| Compound | Space group | Case | Theory | Remark | Smallest-magnitude principal value of the ²⁹Si hyperfine tensor [MHz] | ²⁹Si principal hyperfine coupling constant (intermediate in magnitude) [MHz] | ²⁹Si principal hyperfine coupling constant of largest magnitude [MHz] |
|---|---|---|---|---|---|---|---|
| diamond cubic Si | Fd-3m | cobalt at a substitutional site, charge 0, spin 1/2, about C3v symmetry, nucleus: Si with 4 Si at 2.36 to 2.38 Å, 5.92 Å from the atom with the most spin, mean of 6 alike | DFT-HSE06 | not fully relaxed; may be spin-contaminated; the isotropic part lacks core polarization | 1.49 | 1.67 | 9.96 |
| β-Si3N4 | - | substitutional boron impurity at the silicon site paired with a substitutional phosphorus impurity at the silicon site, charge -1, spin 1/2, about C1 symmetry, nucleus: Si with 4 N at 1.73 to 1.74 Å, 4.89 Å from the atom with the most spin | DFT-HSE06 | this charge is never the stable one; the isotropic part lacks core polarization | -31.4 | -31.5 | -36.9 |
| 4H-SiC | - | substitutional fluorine impurity at the carbon site paired with fluorine in an interstitial position, 4H polytype, charge +1, spin 1/2, on the quasi-cubic site of C, about C1 symmetry, nucleus: Si with 1 F at 1.80 Å and 3 C at 1.83 to 1.85 Å, 3.63 Å from the atom with the most spin | DFT-HSE06 | probably depends on the cell's size; the isotropic part lacks core polarization | -17.9 | -18.5 | -71.7 |
| α-quartz SiO2 | - | substitutional boron impurity at the silicon site paired with copper in an interstitial position, charge +1, spin 1/2, about C1 symmetry, nucleus: Si with 4 O at 1.60 to 1.66 Å, 3.4 Å from the atom with the most spin | DFT-HSE06 | the isotropic part lacks core polarization | -4.42 | -4.78 | -7.41 |
| zinc-blende SiGe | F-43m | substitutional boron impurity at the silicon site paired with a silicon vacancy, an ordered alloy, charge -1, spin 1, about Cs symmetry, nucleus: Si with 4 Ge at 2.40 to 2.42 Å, 2.42 Å from the atom with the most spin, mean of 2 alike | DFT-HSE06 | the isotropic part lacks core polarization | -10.2 | -11.2 | -19.7 |